- ordered In0.75Al0.25P0.5Sb0.5 (Pm), substitutional tin on the indium site (site 3 of 3), 1 in 12: SevenNet-0+D3(BJ) (machine-learned potential) substitutional energy 0.20 eV
- CsAcS2 (R-3m), P substituting for S, 1 in 14: HSE06 substitutional energy 3.40 eV
- TiCoGe (Pnma), Ga substituting for Ge, 1 in 8: BEEF-vdW substitutional energy 0.56 eV
- AuIn3, (100) surface slab, about 10 Å thick, with Sn for the outermost In: LDA work function Φ 4.29 eV
- KLi2AcBi2 (P-3m1): LDA (VWN) theoretical largest E_g near the Fermi energy 0.586 eV, theoretical electronic gap between occupied and empty levels 0.586 eV
- MgCd2Zn3O6 (Pm), neutral H interstitial, 24-atom cell, from the pure elements: r2SCAN+D3(BJ) defect formation energy 0.61 eV
- orthorhombic calcium metagermanate perovskite, substitutional lead on the germanium site, 1 in 8: HSE06 theoretical largest E_g near the Fermi energy 3.442 eV, theoretical electronic gap between occupied and empty levels 3.442 eV
- NbB2 (P-3m1), Cl substituting for B, 1 in 36: r2SCAN cell length a 3.136 Å, unit-cell parameter c 3.363 Å, ⟨d_NN⟩ (dopant site, 3-fold coordination) 2.244 Å, relative change in mean atomic volume 3.372 %
- CuPS (Pnma), substitutional tellurium on the phosphorus site, 1 in 8: MS1 (remark: doubtful: it includes the strain energy of another functional's geometry) substitutional energy 1.50 eV
- BaSr3Hf2Se8 (Pm): MACE-MPA-0+D3(BJ) (machine-learned potential) formation energy -1.70 eV atom⁻¹
- Rh6BSn4 (P63/mmc): r2SCAN density of states N(E) averaged over approximately E_F ± 0.4 eV 0.255 states/eV per atom
- Pr2BiO2 (I4/mmm): PBEsol formation energy -2.62 eV atom⁻¹